| formula | case | method | remark | result |
|---|---|---|---|---|
| noncrystalline SiO2 with a mixed termination of Me3SiO (2.1 per nm²) and OH (2.1 per nm²) | etch step (*O)3Si(OH) + HF(g) + H2O(g) → (*O)2SiF(OH) + *OH + H2O(g) (HF breaking the Si-O back bond, with H2O as the proton's relay), Si site with initial Si-O bond lengths of 1.60, 1.61, 1.62 and 1.65 Å, cleavage of the 1.61 Å bond, 1.45 nm² surface cell | HSE06-D3(BJ)//r2SCAN+rVV10 | not checked against measurements; a better way to the gas may need less; one patch of a glass that a learned potential made; one site of one small amorphous model; the product is barely a minimum | E_des of the gaseous product 0.40 eV |
| bare monoclinic ZrO2(-111) | etch step *OH + *OH → *O + H2O(g) (H2O forming from OH and a neighbouring OH; once the site has reacted with 2 HCl), 1.33 nm² cell | RPBE//r2SCAN+rVV10 | not checked against measurements; a better way to the gas may need less | E_des(product) 1.14 eV |
| AlN(10-10) surface passivated with one fluorine atom on every top-layer aluminum and one hydrogen atom on every top-layer nitrogen | etch step *Al + *NH2 + HCl(g) → *Al-Cl + NH3(g) (HCl turning NH2 into NH3; once the site has reacted with 1 HCl), 0.93 nm² surface cell | rev-vdW-DF2//r2SCAN+rVV10 | not checked against measurements; includes a rearrangement after desorption; includes the relief of any strain from the step before | E_des of the gaseous product -0.19 eV |
| Ge(100)-(2×1):Br with one Br per dimer atom | etch step (*Ge)2GeBr2 → the surface without it + GeBr2(g) (GeBr2 leaving; once the site has reacted with 1 Br2), 1.28 nm² surface cell | rev-vdW-DF2//r2SCAN+rVV10 | r2SCAN+rVV10 missed its lab check on desorption; includes the strain of a crowded layer; one ligand starts as a bridge to another atom; other bonds change too | E_des of the gaseous product 0.34 eV |
| α-Al2O3(0001), hydroxylated, 15.3 bridging OH groups/nm² | reaction O-H* + Ta(NtBu)(NEt2)3 → O-Ta(NtBu)(NEt2)2* + HNEt2 (first ligand exchange), 1.37 nm² surface cell | HSE06-D3(BJ)//r2SCAN+rVV10 | not checked against measurements; includes a rearrangement after desorption | energy required to desorb the gaseous product -0.70 eV |